With r2SCAN meta-GGA, we obtain for Li$_{2}$C$_{2}$O$_{4}$ (P2$_{1}$/c) a modulus of rigidity of 22 GPa and an elastic modulus of 53 GPa.
With r2SCAN, against HSE06's band edges, we obtain for substitutional Ca on the Ru site (CaRu) in ordered RuSe$_{0.5}$S$_{1.5}$ (P2$_{1}$) a donor ionization energy of 0.71 eV and a deepest defect transition level, from the nearer of the VBM and CBM of 0.71 eV.
With r2SCAN meta-GGA, we obtain for intermetallic La$_{3}$Al (Pm$\bar{3}$m) a formation energy of -0.22 eV per atom.
With r2SCAN meta-GGA, we obtain for BaBS$_{3}$ (P1) a formation energy of -1.28 eV per atom.